Simulation summary

compound	space group	theory	result
Ti<sub>3</sub>Co<sub>2</sub>Si<sub>3</sub>	No. 63	DFT-r2SCAN	stiffness matrix element C<sub>11</sub> 266 GPa; stiffness matrix element C<sub>12</sub> 148 GPa; stiffness matrix element C<sub>13</sub> 86.1 GPa; stiffness matrix element C<sub>22</sub> 286 GPa; stiffness matrix element C<sub>23</sub> 98.7 GPa; stiffness matrix element C<sub>33</sub> 333 GPa
orthorhombic Rb₂PrCl₅	Pnma	r2SCAN+rVV10	stiffness matrix element C<sub>44</sub> 18.8 GPa; stiffness matrix element C<sub>55</sub> 8.0 GPa; stiffness matrix element C<sub>66</sub> 15.5 GPa